compound	system	functional	remark	calculated mean energy of the majority-spin Ga s level in the gap (above the valence band edge) [eV]	calculated bottom of the majority-spin Ga s level in the gap (above the valence band edge) [eV]	calculated top of the majority-spin Ga s level in the gap (above the valence band edge) [eV]	filling of the majority-spin Ga s level in the gap [%]	share on Ga of the majority-spin Ga s level in the gap [%]
cubic ZnS (F-43m) containing 8.0×10²⁰ cm⁻³ substitutional Ga on Zn sites (3.12% site fraction)	periodically repeated neutral dopants, lattice constants fixed at the undoped r2SCAN values, no SOC	r²SCAN	not checked against measurements; its carriers are neither clearly free nor bound	2.57	2.34	2.62	97	39